{"compound": "aqueous reaction in which water splits the Si-O bond of the Sn-silicate cluster Si(OH)₃-OSn(OH)₃", "system": "associative mechanism, in pure water, 3 extra water molecules treated explicitly", "method": "ωB97M-V/C-PCM//B3LYP-D4", "remark": "this method missed its lab check; includes the metal's uptake of water; the metal may hold too few waters; forms with a further bridge, which can be much lower, were left out", "relative Gibbs energy of the pre-reactive complex (25 °C, separated reactants as zero) [kJ mol⁻¹]": -49.5, "G_rel of the Si–O bond-forming, H-transfer transition state TS1 (25 °C, zero at separated reactants) [kJ mol⁻¹]": 17.7, "ΔG(INT) vs. separated reactants (adduct, 25 °C) [kJ mol⁻¹]": -4.4, "free energy of the second transition state (Si–O bond breaking) relative to the isolated reactants at 25 °C [kJ mol⁻¹]": 4.7, "ΔG_PC relative to isolated reactants (T = 25 °C) [kJ mol⁻¹]": -33.6}